Calculated properties

MACE-MPA-0+D3(BJ) (machine-learned potential) predicts that monoclinic CaGe2O5 has a formation energy of -2.34 eV per atom.

PET-OMat-S (machine-learned potential) gives Al2GaB2N5 (space group #44) a formation energy of -0.94 eV per atom.

r2SCAN gives MgSb4O8 (space group #2) a formation energy of -1.47 eV per atom.

PET-OMAD-S (machine-learned potential) predicts that WMo5Nb4Ta2 (space group #139) has a formation energy of -0.11 eV per atom.

PBEsol predicts that ScNiGe (space group Pnma) has a formation energy of -0.88 eV per atom.

LDA gives V2Nb2CN3 (space group #156) (remark: doubtful: it includes the strain energy of another functional's geometry) a formation energy of -1.11 eV per atom.

HSE06 predicts that Bi3AgO6 (space group #10) has a formation energy of -0.75 eV per atom.

SevenNet-l3i5+D3(BJ) (machine-learned potential) predicts that LaSbS2F2 (space group Pmn21) has a formation energy of -2.24 eV per atom.

LDA gives WScMgCaO6 (space group #8) a formation energy of -3.11 eV per atom.

PBEsol gives Ta5NbSi2 (space group P-4m2) a formation energy of -0.33 eV per atom.

r2SCAN gives CoSi2 (space group I4/mcm) a formation energy of -0.22 eV per atom. Experiment gives CoSi2 (Fm-3m) a formation enthalpy of -102.9 kJ/mol.

r2SCAN gives InLa2Si2 (space group #71) a formation energy of -0.71 eV per atom.